DFT results

Within transition-state theory on rev-vdW-DF2//r2SCAN+rVV10, RuO4 adsorbed on a full inhibitor layer of octylphosphonic acid (bound by OctPO3H2 + OH* → PC8H18O3* + H2O; 4.1 per nm²) on amorphous SiO2 with 4.1 OH per nm² (1.45 nm² cell, gas at 10 Pa) (remark: not checked against measurements; one patch of a glass that a learned potential made; the slab has a lower form; with estimated vibrations) is found to have a log10 of the equilibrium fractional coverage by the intact molecule at 250 °C, ignoring reactions of -7.4. Within transition-state theory on r2SCAN+rVV10, tetraisopropoxohafnium adsorbed on wurtzite CoO(0001) with 5.7 bridging OH per nm² (a model of cobalt's native oxide) (1.40 nm² cell, gas at 10 Pa) (remark: not checked against measurements; includes a rearrangement of the surface) is found to have a log10 of the equilibrium fractional coverage by the intact molecule at 250 °C, ignoring reactions of 0.0. Bis(ethylbenzene)molybdenum adsorbed on a full inhibitor layer of 3-hexyne (bound by hexyne → C6H9* + ½ H2; 3.3 per nm²) on clean molybdenum (110) surface (at a gas pressure of 10 Pa, in a 1.54 nm² simulation cell) was studied in transition-state theory on rev-vdW-DF2//r2SCAN+rVV10 (remark: not checked against measurements; a structure isn't fully relaxed; with estimated vibrations), where its log10 of the equilibrium fractional coverage by the intact molecule at 250 °C, ignoring reactions equals -8.4. Within transition-state theory on r2SCAN+rVV10, RuO4 adsorbed on bare Pt(111) (1.07 nm² cell, gas at 10 Pa) (remark: a structure isn't fully relaxed; its electronic state is in doubt) is found to have a log10 of the equilibrium fractional coverage by the intact molecule at 250 °C, ignoring reactions of 0.0. Within transition-state theory on rev-vdW-DF2//r2SCAN+rVV10, butyl(dimethylamino)dimethylsilane adsorbed on clean ruthenium (0001) surface (at a gas pressure of 10 Pa, in a 1.01 nm² simulation cell) (remark: this method missed its lab check on desorption; crowded by its periodic images) is found to have a log10 of the equilibrium fractional coverage by the intact molecule at 250 °C, ignoring reactions of -2.5. Bis(ethylcyclopentadienyl)ruthenium adsorbed on a full inhibitor layer of hexamethyldisilazane (bound by SiMe3(NHSiMe3) → Si2C6H18N* + ½ H2; 1.7 per nm²), less one molecule per cell, on bare TiN(100) surface (at a gas pressure of 10 Pa, in a 1.78 nm² simulation cell) was studied in transition-state theory on rev-vdW-DF2//r2SCAN+rVV10 (remark: not checked against measurements; with estimated vibrations), where its log10 of the equilibrium fractional coverage by the intact molecule at 250 °C, ignoring reactions equals -4.0. HfCl4 adsorbed on a full inhibitor layer of acetylacetone (enol) (bound by Hacac → C5H7O2* + ½ H2; 2.7 per nm²), less one molecule per cell, on clean tungsten (110) surface (at a gas pressure of 10 Pa, in a 1.48 nm² simulation cell) was studied in transition-state theory on optB88-vdW//r2SCAN+rVV10 (remark: not checked against measurements; with estimated vibrations), where its log10 of the equilibrium fractional coverage by the intact molecule at 250 °C, ignoring reactions equals 0.0. Within transition-state theory on optB88-vdW//r2SCAN+rVV10, methoxo(methyl)bis(methylcyclopentadienyl)hafnium adsorbed on a full inhibitor layer of butanethiol (bound by BuSH → C4H9S* + ½ H2; 6.1 per nm²), less one molecule per cell, on clean copper (111) surface (at a gas pressure of 10 Pa, in a 1.48 nm² simulation cell) (remark: not checked against measurements; with estimated vibrations) is found to have a log10 of the equilibrium fractional coverage by the intact molecule at 250 °C, ignoring reactions of -6.6.